Calculated properties

* threefold-coordinated Ge with two Si and one Ge neighbours and an unpaired dangling bond, near SiO2 on relaxed Si0.75Ge0.25(001), 0.9 Å into the Si0.75Ge0.25 from interface 1, total charge +1, reaction: Ge-H + H on an anion → bare Ge + H2: r2SCAN + harmonic transition-state theory (remark: one path at one site in one model; only H's modes are counted; no tunnelling; the same calculation in HSE06 missed its lab check) kinetic isotope effect on the reverse rate, hydrogen over deuterium (at 125 °C) 2.0, kinetic isotope effect on the reverse rate, hydrogen over deuterium (at 400 °C) 2.0